Simulation summary

Crystal	Theory	Remark	Reaction energy (each species adsorbed separately) [eV]
hexagonal MoSi2(10-11) surface reaction MoO(OH)Br2(ad) + H(ad) → MoOBr2(ad) + H2O(ad) (Si termination)	RPBE//rev-vdW-DF2	this method puts whole depositions too far uphill	0.16
the reaction Mo(N(CH3)2)4* + H* → Mo(N(CH3)2)3* + HN(CH3)2* on Si-terminated Mo3Si(110)	rev-vdW-DF2	this method puts whole depositions too far uphill; an adsorbed state has a lower form, perhaps behind a barrier	-3.42
dissociation of MoO(HCl)(NH)Cl* into MoO(NH)Cl* and HCl* on Mo/N-terminated β-Mo2N(001)	optB88-vdW//rev-vdW-DF2	this method puts whole depositions too far uphill	-0.03
reaction Nb(N(CH3)2)2* → Nb(N(CH3)2)* + N(CH3)2* on Si-terminated NbSi2(10-12)	r2SCAN+rVV10//rev-vdW-DF2	this method puts whole depositions too far uphill	-0.26